DFT results

MACE-MPA-0 (machine-learned potential) run on YZrPd2Sb2 (P-3m1) finished: arithmetic mean of the Voigt and Reuss shear moduli = 35.69 GPa, E_VRH = 95.57 GPa, c11 = 185.7 GPa, c12 = 92.22 GPa, c13 = 76.09 GPa, c33 = 96.26 GPa